{"compound": "rhombohedral intermetallic ZnIn5", "space_group": "R32, rhombohedral", "system": "+1% biaxial strain in the (0001) plane", "method": "optB88-vdW", "remark": "doubtful", "total energy per atom referenced to zero strain [meV atom⁻¹]": 0.917}
{"compound": "orthorhombic As1 Ca3 Sb1", "space_group": "Pmm2, orthorhombic", "system": "+2% biaxial strain in the (001) plane, other dimensions held", "method": "LAK", "total energy per atom referenced to zero strain [meV atom⁻¹]": 7.101, "average in-plane stress (σxx + σyy)/2 (tensile > 0) [GPa]": 1.430}
{"compound": "ScAlO3 perovskite", "space_group": "Pnma, orthorhombic", "system": "+1.2% biaxial strain in the (001) plane", "method": "DFT-PBE", "total energy per atom referenced to zero strain [meV atom⁻¹]": 3.163, "average in-plane stress (σxx + σyy)/2 (tensile > 0) [GPa]": 4.680}
{"compound": "tetragonal intermetallic Co3Pt2Ni3", "space_group": "P-4m2, tetragonal", "system": "+0.8% biaxial strain in the (001) plane", "method": "EAM (force field)", "total energy per atom referenced to zero strain [meV atom⁻¹]": 0.705, "average in-plane stress (σxx + σyy)/2 (tensile > 0) [GPa]": 1.185}
{"compound": "rhombohedral intermetallic CoPd", "space_group": "R-3m, rhombohedral", "system": "-1.5% uniaxial strain along [0001]", "method": "MEAM (force field)", "total energy per atom referenced to zero strain [meV atom⁻¹]": 2.964, "applied uniaxial stress (σ > 0 for tension) [GPa]": -4.742}
{"compound": "orthorhombic ScNbO4 (scandium niobium oxide)", "space_group": "Cmmm, orthorhombic", "system": "+3.6% shear strain between [100] and [001]", "method": "PET-OMat-S (machine-learned potential)", "total energy per atom referenced to zero strain [meV atom⁻¹]": 5.847, "shear stress τ [GPa]": 4.191}
{"compound": "wurtzite SiC", "system": "+1.2% uniaxial strain along [1-100]", "method": "PBEsol+D3", "total energy per atom referenced to zero strain [meV atom⁻¹]": 2.225, "applied uniaxial stress (σ > 0 for tension) [GPa]": 5.703}
{"compound": "cubic In3GaN4 (indium gallium nitride)", "space_group": "P-43m, cubic", "system": "+1.5% biaxial strain in the (001) plane, other dimensions held", "method": "DFT-PBEsol", "total energy per atom referenced to zero strain [meV atom⁻¹]": 5.762, "average in-plane stress (σxx + σyy)/2 (tensile > 0) [GPa]": 4.391}
{"compound": "orthorhombic Ge1 La1 Pt2 Si1", "space_group": "Pmm2, orthorhombic", "system": "+4.5% biaxial strain in the (100) plane, other dimensions held", "method": "PET-OMat-S (machine-learned potential)", "total energy per atom referenced to zero strain [meV atom⁻¹]": 62.59, "average in-plane stress (σxx + σyy)/2 (tensile > 0) [GPa]": 10.38}
{"compound": "monoclinic Cu1 Ni1 S2 Se2", "space_group": "P2/m, monoclinic", "system": "+6.75% shear strain between [010] and [100]", "method": "SevenNet-0 (machine-learned potential)", "total energy per atom referenced to zero strain [meV atom⁻¹]": 1.299, "shear stress τ [GPa]": 0.402}
{"compound": "Ba2ZrSi2O8", "space_group": "P4bm", "system": "+1.5% biaxial strain in the (001) plane", "method": "PET-MAD-S 1.6 (machine-learned potential)", "total energy per atom referenced to zero strain [meV atom⁻¹]": 4.005, "average in-plane stress (σxx + σyy)/2 (tensile > 0) [GPa]": 2.814}
{"compound": "hexagonal O2 Si1", "space_group": "P6_322, hexagonal", "system": "-0.75% biaxial strain in the (11-20) plane", "method": "CHGNet 0.3.0 (machine-learned potential)", "total energy per atom referenced to zero strain [meV atom⁻¹]": 0.404, "average in-plane stress (σxx + σyy)/2 (tensile > 0) [GPa]": -0.697}
{"compound": "LaGaO3", "space_group": "Imma", "system": "-1.5% uniaxial strain along [001]", "method": "MACE-MPA-0+D3(BJ) (machine-learned potential)", "total energy per atom referenced to zero strain [meV atom⁻¹]": 2.192, "applied uniaxial stress (σ > 0 for tension) [GPa]": -3.922}
{"compound": "trigonal S1 Se5 Sn2 Ti1", "space_group": "P3m1, trigonal", "system": "+1.5% uniaxial strain along [11-20]", "method": "PET-OMat-S+D3(BJ) (machine-learned potential)", "total energy per atom referenced to zero strain [meV atom⁻¹]": 1.501, "applied uniaxial stress (σ > 0 for tension) [GPa]": 1.308}
{"compound": "rhombohedral As6 Ga3 In4 P1", "space_group": "R3m, rhombohedral", "system": "-0.5% uniaxial strain along [0001]", "method": "DFT-PBE", "total energy per atom referenced to zero strain [meV atom⁻¹]": 0.218, "applied uniaxial stress (σ > 0 for tension) [GPa]": -0.474}
{"compound": "trigonal Au2BiScO4 (gold bismuth scandium oxide)", "space_group": "P-3m1, trigonal", "system": "+0.75% biaxial strain in the (0001) plane", "method": "AM05", "total energy per atom referenced to zero strain [meV atom⁻¹]": 0.836, "average in-plane stress (σxx + σyy)/2 (tensile > 0) [GPa]": 0.888}